Simulation summary

orthorhombic N4SiSnZn2 (Pmn21), Ge incorporated on the Si sublattice (Ge_{Si}), 1 out of 4 | LDA (remark: doubtful: it includes the strain energy of another functional's geometry) | substitution energy 2.33 eV